DFT results

| Compound | Symmetry | Functional | Remark | Heat of formation [eV/atom] |
|---|---|---|---|---|
| Ir3Nb | P6_3/mmc | DFT-LDA | doubtful: it includes the strain energy of another functional's geometry | -0.61 |